Calculated properties

## polar o-phase HfO2 with Ce replacing 12.5% of the cations plane by plane, in adjacent cation planes normal to its b axis, stress-free, Hf28Ce4O64 cell, uniform polarization reversal through the tetragonal structure
DFT (r2SCAN) results
remark: the same calculation in r2SCAN+rVV10 missed its lab check; real films switch at far lower fields
theoretical intrinsic coercivity from the steepest slope of the polarization-reversal path, forward: 14.3 MV/cm
intrinsic Ec from the steepest slope of the path (backward): 14.2 MV/cm

## polar orthorhombic (Pca21) Hf0.5Zr0.5O2 with Y on 3.12% of the cation sites, Ga on 3.12% of the cation sites and compensating vacancies on 1.56% of the O sites, stress-free, one quasi-random Hf15Zr15YGaO63 cell, uniform polarization reversal with oxygen crossing the cation planes, through Pbcm
r2SCAN+rVV10 results
remark: this method missed its lab check; real films switch at far lower fields
theoretical intrinsic coercivity from the steepest slope of the polarization-reversal path, forward: 15.1 MV/cm
intrinsic Ec from the steepest slope of the path (backward): 14.6 MV/cm

## Hf0.5Zr0.5O2:(Y,Ta) in the polar Pca2₁ phase, on 6.25% and 6.25% of cation sites respectively, stress-free, one quasi-random Hf14Zr14Y2Ta2O64 cell, uniform polarization reversal with oxygen crossing the cation planes, through Pbcm
DFT-LDA results
remark: the same calculation in r2SCAN+rVV10 missed its lab check; real films switch at far lower fields
theoretical intrinsic coercivity from the steepest slope of the polarization-reversal path, forward: 17.0 MV/cm
intrinsic Ec from the steepest slope of the path (backward): 17.1 MV/cm

## ZrO2 in the polar orthorhombic Pca2_1 phase, (111) film at -2% biaxial strain, uniform polarization reversal through the tetragonal structure
r2SCAN+rVV10 results
remark: this method missed its lab check; real films switch at far lower fields
theoretical intrinsic coercivity from the steepest slope of the polarization-reversal path, forward: 9.1 MV/cm
intrinsic Ec from the steepest slope of the path (backward): 9.0 MV/cm

## La-doped wurtzite GaN with La on 4.17% of cation sites, stress-free, one quasi-random Ga46La2N48 cell, uniform polarization reversal through the layered hexagonal structure
DFT-LDA results
remark: the same calculation in r2SCAN+rVV10 missed its lab check; real films switch at far lower fields
theoretical intrinsic coercivity from the steepest slope of the polarization-reversal path, forward: 39.3 MV/cm
intrinsic Ec from the steepest slope of the path (backward): 39.3 MV/cm

## polar orthorhombic (Pca21) Hf0.5Zr0.5O2 with Mg on 3.12% of the cation sites and compensating vacancies on 1.56% of the O sites, (111) film at 0% biaxial strain, one quasi-random Zr16Hf15MgO63 cell, uniform polarization reversal through the tetragonal structure
DFT (r2SCAN) results
remark: the same calculation in r2SCAN+rVV10 missed its lab check; real films switch at far lower fields
theoretical intrinsic coercivity from the steepest slope of the polarization-reversal path, forward: 11.7 MV/cm
intrinsic Ec from the steepest slope of the path (backward): 11.0 MV/cm

## polar orthorhombic (Pca21) ZrO2 with Sc on 6.25% of the cation sites and compensating vacancies on 1.56% of the O sites, (001) film at -2% biaxial strain, one quasi-random Zr30Sc2O63 cell, uniform polarization reversal through the tetragonal structure
r2SCAN+rVV10 results
remark: this method missed its lab check; real films switch at far lower fields
theoretical intrinsic coercivity from the steepest slope of the polarization-reversal path, forward: 8.4 MV/cm
intrinsic Ec from the steepest slope of the path (backward): 8.0 MV/cm

## polar orthorhombic (space group No. 29) ZrO2 with Ce on 12.5% of cation sites, the dopants arranged to fill adjacent cation planes normal to c in turn, stress-free, Zr28Ce4O64 cell, uniform polarization reversal with oxygen crossing the cation planes, through Pbcm
DFT-LDA results
remark: the same calculation in r2SCAN+rVV10 missed its lab check; real films switch at far lower fields
theoretical intrinsic coercivity from the steepest slope of the polarization-reversal path, forward: 13.4 MV/cm
intrinsic Ec from the steepest slope of the path (backward): 13.4 MV/cm

## wurtzite AlN with Ca on 4.17% of the cation sites and Hf on 4.17% of the cation sites, stress-free, one quasi-random Al44Ca2Hf2N48 cell, uniform polarization reversal through the layered hexagonal structure
DFT (PBEsol) results
remark: the same calculation in r2SCAN+rVV10 missed its lab check; real films switch at far lower fields
theoretical intrinsic coercivity from the steepest slope of the polarization-reversal path, forward: 23.0 MV/cm
intrinsic Ec from the steepest slope of the path (backward): 22.8 MV/cm

## Pca21-phase ZrO2 with tin on 3.12% of its cation sites and charge-uncompensated vacancies on 1.56% of its O sites, stress-free, one quasi-random Zr31SnO63 cell, uniform polarization reversal with oxygen crossing the cation planes, through Pbcm
DFT-LDA results
remark: the same calculation in r2SCAN+rVV10 missed its lab check; real films switch at far lower fields
theoretical intrinsic coercivity from the steepest slope of the polarization-reversal path, forward: 13.2 MV/cm
intrinsic Ec from the steepest slope of the path (backward): 13.1 MV/cm

## polar orthorhombic (Pca21) ZrO2 with Ca on 3.12% of the cation sites and compensating vacancies on 1.56% of the O sites, (111) film at -2% biaxial strain, one quasi-random Zr31CaO63 cell, uniform polarization reversal with the polar and spacer layers swapping roles
DFT (PBEsol) results
remark: the same calculation in r2SCAN+rVV10 missed its lab check; real films switch at far lower fields
theoretical intrinsic coercivity from the steepest slope of the polarization-reversal path, forward: 7.9 MV/cm
intrinsic Ec from the steepest slope of the path (backward): 4.9 MV/cm

## polar orthorhombic ZrO2 with Si substituting for 6.25% of the cations, (111) film at 0% biaxial strain, one quasi-random Zr30Si2O64 cell, uniform polarization reversal with oxygen crossing the cation planes, through Pbcm
DFT (PBEsol) results
remark: the same calculation in r2SCAN+rVV10 missed its lab check; real films switch at far lower fields
theoretical intrinsic coercivity from the steepest slope of the polarization-reversal path, forward: 17.1 MV/cm
intrinsic Ec from the steepest slope of the path (backward): 19.3 MV/cm

## ferroelectric ZrO2 (space group Pca2_1) with yttrium on 12.5% of the cation sites filling contiguous a-normal cation layers in succession and compensated by vacancies on 3.12% of the oxygen sites, stress-free, Zr28Y4O62 cell, uniform polarization reversal with the polar and spacer layers swapping roles
DFT (PBEsol) results
remark: the same calculation in r2SCAN+rVV10 missed its lab check; the polar phase is strongly distorted; real films switch at far lower fields
theoretical intrinsic coercivity from the steepest slope of the polarization-reversal path, forward: 6.6 MV/cm
intrinsic Ec from the steepest slope of the path (backward): 4.7 MV/cm

## HfO2:(Lu,Nb) in the polar Pca2₁ phase, on 12.5% and 12.5% of cation sites respectively, stress-free, one quasi-random Hf24Lu4Nb4O64 cell, uniform polarization reversal with the polar and spacer layers swapping roles
r2SCAN+rVV10 results
remark: this method missed its lab check; another path to the same state is lower; real films switch at far lower fields
theoretical intrinsic coercivity from the steepest slope of the polarization-reversal path, forward: 13.5 MV/cm
intrinsic Ec from the steepest slope of the path (backward): 13.3 MV/cm

## Pca21-phase Hf0.5Zr0.5O2 with silicon on 3.12% of its cation sites and charge-uncompensated vacancies on 1.56% of its O sites, stress-free, one quasi-random Zr16Hf15SiO63 cell, uniform polarization reversal with oxygen crossing the cation planes, through Pbcm
r2SCAN+rVV10 results
remark: this method missed its lab check; real films switch at far lower fields
theoretical intrinsic coercivity from the steepest slope of the polarization-reversal path, forward: 15.7 MV/cm
intrinsic Ec from the steepest slope of the path (backward): 15.1 MV/cm

## polar orthorhombic Hf0.5Zr0.5O2 with Ge substituting for 6.25% of the cations, (111) film at -1% biaxial strain, one quasi-random Hf15Zr15Ge2O64 cell, uniform polarization reversal with oxygen crossing the cation planes, through Pbcm
DFT-LDA results
remark: the same calculation in r2SCAN+rVV10 missed its lab check; real films switch at far lower fields
theoretical intrinsic coercivity from the steepest slope of the polarization-reversal path, forward: 16.7 MV/cm
intrinsic Ec from the steepest slope of the path (backward): 17.0 MV/cm